We ran DFT (LDA) on Ta2Nb2Se3S3 (space group No. 6) (remark: doubtful: it includes the strain energy of another functional's geometry) and found that its ΔH_mix relative to Nb4Se3S3 (Pm) and Ta4Se3S3 (Pm) is -1.821 meV per atom.

When a neutral N-site vacancy (VN) (site 3 of 4) in B3N2As (space group No. 156) (48-atom supercell, elemental reference states) is calculated with DFT (PBEsol), the formation energy E_f is 5.97 eV.

We ran SevenNet-l3i5 (machine-learned potential) on Ga substituting for In in TiAuIn2 (space group P4/mmm) (1 in 16) and found that its substitutional energy is -0.43 eV.

When a neutral Pt vacancy in a sheet of Ge2PtS2Te2 (35-atom cell, from the pure elements) is calculated with DFT (r2SCAN), the formation energy E_f is 2.71 eV.